DFT results

| Compound | Space group | Case | Method | Remark | Result |
|---|---|---|---|---|---|
| Si | - | B–Cr complex (B<sub>Si</sub>–Cr<sub>i</sub>), charge 0, spin 5/2, about C3v symmetry, nucleus: Cr with 1 B at 2.25 Å and 9 Si at 2.47 to 2.79 Å, part of the defect and with the most spin | hybrid DFT (HSE06) | - | Voronoi atomic spin population ρ 3.848 electrons; s contribution to the site's PAW-sphere spin magnetisation 0.032 electrons; p-projected spin magnetization within the atom's PAW sphere 0.040 electrons; N<sub>d</sub>↑ − N<sub>d</sub>↓ in the atom's PAW sphere 3.623 electrons |
| β-Si<sub>3</sub>N<sub>4</sub> | - | C in an interstitial position (C<sub>i</sub>), charge +1, spin 1/2, about C1 symmetry, nucleus: Si with 4 N at 1.70 to 1.74 Å, 2.42 Å from the atom with the most spin | DD-PBE0 on HSE06 geometries | - | Voronoi atomic spin population ρ 0.024 electrons |
| monoclinic HfO<sub>2</sub> | - | substitutional B impurity at the Hf site (BHf), charge 0, spin 1/2, about C1 symmetry, nucleus: Hf with 7 O at 2.03 to 2.23 Å, 2.23 Å from the atom with the most spin | DD-PBE0 on HSE06 geometries | - | Voronoi atomic spin population ρ -0.005 electrons |
| zinc-blende SiGe | - | vacancy–H complex (V<sub>Si</sub>–H<sub>i</sub>), an ordered alloy, charge -2, spin 1/2, about Cs symmetry, nucleus: Si with 4 Ge at 2.41 to 2.47 Å, 2.47 Å from the atom with the most spin, mean of 2 alike | r2SCAN on HSE06 geometries | - | Voronoi atomic spin population ρ 0.067 electrons |
| monoclinic ZrO<sub>2</sub> | - | F–H complex (F<sub>O</sub>–H<sub>i</sub>), charge +1, spin 1/2, on the O site with 3 Zr at a mean 2.09 Å, about C1 symmetry, nucleus: Zr with 7 O at 2.05 to 2.25 Å, 3.34 Å from the atom with the most spin | DD-PBE0 on HSE06 geometries | this charge is never the stable one | Voronoi atomic spin population ρ 0.027 electrons |
| α-quartz SiO2 | P3221 | Ir on Si's site, charge 0, spin 3/2, about C1 symmetry, nucleus: Si with 4 O at 1.61 to 1.62 Å, 3.19 Å from the atom with the most spin | hybrid DFT (HSE06) | - | Voronoi atomic spin population ρ 0.008 electrons; s contribution to the site's PAW-sphere spin magnetisation 0.001 electrons; p-projected spin magnetization within the atom's PAW sphere 0.002 electrons; N<sub>d</sub>↑ − N<sub>d</sub>↓ in the atom's PAW sphere 0.004 electrons |
| 4H-SiC | - | P–O complex (P<sub>Si</sub>–O<sub>i</sub>), 4H polytype, charge 0, spin 1/2, on the hexagonal site of Si, about Cs symmetry, nucleus: Si with 4 C at 1.88 to 1.90 Å, 2.71 Å from the atom with the most spin, mean of 2 alike | hybrid DFT (HSE06) | this charge is never the stable one | Voronoi atomic spin population ρ 0.045 electrons; s contribution to the site's PAW-sphere spin magnetisation 0.004 electrons; p-projected spin magnetization within the atom's PAW sphere 0.001 electrons; N<sub>d</sub>↑ − N<sub>d</sub>↓ in the atom's PAW sphere 0.010 electrons |
| HfZrO<sub>4</sub> | Pc, #7 | H–H complex (H<sub>i</sub>–H<sub>i</sub>), polar orthorhombic phase, Hf and Zr in alternate (001) planes, charge -1, spin 1/2, about C1 symmetry, nucleus: Zr with 7 O at 2.06 to 2.33 Å and 1 H at 2.22 Å, 3.71 Å from the atom with the most spin | hybrid DFT (HSE06) | this charge is never the stable one | Voronoi atomic spin population ρ 0.150 electrons; s contribution to the site's PAW-sphere spin magnetisation 0.016 electrons; p-projected spin magnetization within the atom's PAW sphere 0.001 electrons; N<sub>d</sub>↑ − N<sub>d</sub>↓ in the atom's PAW sphere 0.125 electrons; f-projected spin magnetization within the atom's PAW sphere 0.001 electrons |